Calculated properties

According to PBEsol, the band of the O-H stretch of OH bonded to Si (one mode per cell) at the reacting site before the step O-SiMe3* + AlMe3 → O-AlMe2* + SiMe4 (earlier: SiMe3(NMe2) binds at O-H and loses NMe2 as HNMe2) on (101) surface of α-cristobalite SiO₂ with 4.9 Q³ silanols/nm² (1.6 nm² surface cell) (remark: not checked against measurements) has an infrared intensity (per cell, field normal to the surface) of 32 km/mol.